First-principles data

## Ba-Au-Zn compound Ba<sub>2</sub>Au<sub>2</sub>Zn (#12), +0.8% biaxial strain parallel to (001)
HSE03 results
theoretical electronic band gap: 0.00 eV

## WCu12 (Im-3)
DFT (r2SCAN) results
theoretical electronic band gap: 0.00 eV

## potassium cadmium tin bromide K<sub>2</sub>CdSnBr<sub>6</sub> (#146)
AM05 results
Θ<sub>D</sub> (elastic): 135.4 K

## Mg2GeSe4 (Fd-3m)
hybrid DFT (HSE06) results
theoretical min. direct gap: 0.186 eV
measured: Mg2GeSe4 (orthorhombic, Pnma): band gap 2.02 eV (single crystal)

## Sn<sub>3</sub>Si<sub>3</sub>C<sub>4</sub>Ge<sub>2</sub> (#8), +1.6% biaxial strain parallel to (001)
DFT (PBEsol) results
N(E) within ~0.4 eV of E<sub>F</sub>: 0.175 states/eV per atom
elastic strain energy: 5.012 meV atom⁻¹
average in-plane stress (tensile positive): 3.017 GPa

## Zr4Nb4Mo (I4/mmm)
MS-B86bl results
theoretical electronic band gap: 0.00 eV

## PbH<sub>3</sub>BrClF (#62), same cell size and shape as SnH<sub>3</sub>BrClF
r2SCAN+D3(BJ) results
harmonic mean of the directional hole effective masses: 2.756 mₑ

## Zr-Pt-In compound ZrPt<sub>2</sub>In (#225)
hybrid DFT (HSE06) results
theoretical electronic band gap: 0.00 eV

## CoBaSe<sub>2</sub>O<sub>8</sub> (#148), 120° spin spiral
hybrid DFT (HSE06) results
theoretical electronic band gap: 3.96 eV

## V-Mn-Sn compound VMn<sub>2</sub>Sn (#123)
SevenNet-0 (machine-learned potential) results
E<sub>form</sub>: 0.00 eV/atom

## Pb<sub>3</sub>MgS<sub>2</sub>SeTe (#107), +1.6% axial strain along [110] at fixed cross-section
DFT (PBEsol) results
median optical transition energy: 2.696 eV
elastic strain energy: 1.695 meV atom⁻¹
uniaxial normal stress (compression negative): 1.278 GPa

## palladium silver tin antimonide Pd<sub>3</sub>AgSn<sub>2</sub>Sb<sub>6</sub> (#148)
MACE-MPA-0 (machine-learned potential) results
Voigt–Reuss–Hill shear modulus: 14.03 GPa
VRH-averaged elastic modulus E: 39.33 GPa
elastic modulus C<sub>11</sub>: 83.15 GPa
elastic modulus C<sub>12</sub>: 54.40 GPa
elastic modulus C<sub>13</sub>: 58.67 GPa
elastic modulus C<sub>33</sub>: 89.05 GPa

## Zr-Ir compound ZrIr<sub>7</sub> (#225)
WC results
N(E) within ~0.2 eV of E<sub>F</sub>: 0.747 states/eV per atom

## Co-Mn compound CoMn<sub>3</sub> (#129)
DFT (LDA) results
N(E) within ~0.2 eV of E<sub>F</sub>: 1.374 states/eV per atom

## Cu3AgCd2Si2O4Te4 (C2)
MACE-MPA-0 (machine-learned potential) results
remark: doubtful: it relaxed to a cell whose proportions differ from the given one's by over 8%
E<sub>form</sub>: -0.74 eV/atom

## CuAg (Pmma), on the lattice of AgAu
rSCAN results
N(E) within ~0.2 eV of E<sub>F</sub>: 0.324 states/eV per atom

## Y-Zn-Pb compound YZnPb (#194), -0.75% biaxial strain parallel to (11-20)
hybrid DFT (HSE06) results
theoretical electronic band gap: 0.00 eV

## samarium disulfide (#14)
r2SCAN+D3(BJ) results
N(E) within ~0.4 eV of E<sub>F</sub>: 0.769 states/eV per atom
spin polarization near the Fermi level: 83.34 %
largest on-site spin moment: 5.057 μB

## C8H7Cl4N2O2 (P21/m)
DFT (LDA) results
N(E) within ~0.4 eV of E<sub>F</sub>: 0.046 states/eV per atom

## Cr-Pt-Au compound CrPt<sub>4</sub>Au<sub>3</sub> (#139)
PET-OMat-S (machine-learned potential) results
average volume per atom: 16.1 Å³/atom

## TlLa<sub>2</sub>NaSe<sub>3</sub>S (#1)
PET-MAD-S 1.6 (machine-learned potential) results
E<sub>form</sub>: -1.87 eV/atom

## LaCuAuGa2 (I-4m2)
hybrid DFT (HSE06) results
theoretical electronic band gap: 0.00 eV

## Zr-Sc-Ti-Sn compound ZrSc<sub>2</sub>Ti<sub>3</sub>Sn<sub>3</sub> (#38)
optB88-vdW results
average volume per atom: 21.5 Å³/atom

## VAg<sub>3</sub>SSe<sub>3</sub> (#160)
DFT (PBEsol) results
elastic modulus C<sub>13</sub>: 22.89 GPa
elastic modulus C<sub>33</sub>: 40.84 GPa
elastic modulus C<sub>44</sub>: 14.69 GPa
Poisson's ratio from the Hill-averaged bulk and shear moduli: 0.326
longitudinal wave velocity of the polycrystalline aggregate: 2.868 km/s
polycrystalline shear wave velocity: 1.457 km/s